First-principles data

With WC, we obtain for the (001) facet of CrB-type tantalum monoboride (9.4-Å-thick slab) a work function of 3.67 eV. As measured, TaB (Cmcm) has a work function of 2.9 eV.
Calculations on InBP2 (R3m) with PBE+D3(BJ) (remark: doubtful: it includes the strain energy of another functional's geometry) yield a formation energy of 0.14 eV per atom.
Calculations on HfTi2VO8 (Cm) with GGA-PBE yield a volume of 12.8 Å³ per atom.
Calculations on the neutral N self-interstitial (N_{i}) in YSc3AlN5 (Cm) (30 atoms per supercell, pure elements as reference) with TPSS (remark: doubtful: it includes the strain energy of another functional's geometry) yield a formation energy of 2.06 eV.
With PET-MAD-S 1.6 (machine-learned potential), we obtain for IrTe2 (C2/m) a formation energy of -0.34 eV per atom.
With GGA-PBE, we obtain for a substitutional Se impurity at the Br site (Se_{Br}) in CuBrI (P-4m2) (site fraction 1/8) a density of states within about 0.4 eV of the Fermi level of 0.951 states/eV per atom.
With rev-vdW-DF2, we obtain for a neutral Cu interstitial in WMoSeTe3 (P3m1) (24-atom cell, from the pure elements) a formation energy of 1.51 eV.
With PET-OMat-S (machine-learned potential), we obtain for a 2D form of Sn3Ge2S7Se3 an energy of mixing from Sn5S7Se3 and Ge5S7Se3 as such sheets of 19.69 meV/atom.
With PW91, we obtain for the (110) surface of B2 ScAg (Pm-3m) (12.0 Å film) a work function of 3.61 eV.
Calculations on the (001) facet of Nb4AlTe8 (F-43m) (11.2-Å-thick slab) with GGA-PBE yield a density of states within about 0.2 eV of the Fermi level of 0.482 states/eV per atom.
Calculations on La3Y (P6_3/mmc) with revTPSS yield a density of states within about 0.4 eV of the Fermi level of 1.723 states/eV per atom.
Calculations on the (010) facet of TiPtSi (Pnma) (5.7-Å-thick slab) with r²SCAN yield a work function of 4.66 eV.
Calculations on a neutral vacant Ti site (Va_{Ti}) (8-fold site) in Ti5Ge3 (P6_3/mcm) (supercell size: 32 atoms) with GGA-PBEsol yield a density of states within about 0.4 eV of the Fermi level of 0.770 states/eV per atom.
Calculations on the (11-20) facet of HgCdSTe (R3m) (4.4-Å-thick slab) with GGA-PBEsol yield an ionization energy of 5.45 eV.
Calculations on the (010) facet of AuCu3Sn4 (C2/m) (4.2-Å-thick slab) with GGA-PBEsol yield a surface energy of 0.88 J/m².
Calculations on In substituting for Sn in cotunnite-type SnCl2 (Pnma) (1 in 8) with GGA-PBE yield a computed widest gap near the Fermi level of 1.683 eV and a computed gap between filled and empty levels of 0.232 eV. As measured, undoped SnCl2 (Pnma) has a band gap of 3.9 eV.
With MACE-MPA-0 (machine-learned potential), we obtain for ScBiO2Se (Cmcm) a volume of 17.4 Å³ per atom.
With GGA-PBEsol, we obtain for the (111) surface of Nb (Im-3m) (13.2 Å film) a surface energy of 2.65 J/m². As measured, Nb (Im-3m) has a mean surface energy of 2.1 J/m² (high temperature, near melting point).
With GGA-PBEsol, we obtain for the neutral N self-interstitial (N_{i}) in Hf3Zr2N5 (C2/m) (30 atoms per supercell, pure elements as reference) (remark: doubtful: it relaxed to a cell whose proportions differ from the given one's by over 8%) a formation energy of 2.84 eV.
With GGA-PBEsol, we obtain for the (001) surface of TiSiGe (P2/c) (9.0 Å film) a density of states within about 0.2 eV of the Fermi level of 0.570 states/eV per atom.
With PET-OMat-S (machine-learned potential), we obtain for a neutral vacant Si site (Va_{Si}) (site 8 of 9) in Ge2Si9C (P3m1) (48 atoms per supercell, pure elements as reference) a formation energy of 1.69 eV.
With HSE06@PBE, we obtain for the (110) facet of zincblende SiGe (H-capped slab of thickness 9.9 Å) an electron affinity of 3.14 eV.
Calculations on MoReSe4 (Cm) with PBE+D3(BJ) yield a lattice constant a of 12.94 Å, a lattice constant b of 3.229 Å, a lattice constant c of 5.683 Å, a density of 8.464 g/cm³, a mean distance to the nearest neighbour of 2.511 Å and a β of the conventional cell of 98.77 °.
With r²SCAN, we obtain for a neutral vacant Sc site (Va_{Sc}) (site 4 of 5) in Sc5InAlN7 (Cm) (28 atoms per supercell, pure elements as reference) (remark: doubtful: it includes the strain energy of another functional's geometry) a formation energy of 9.74 eV.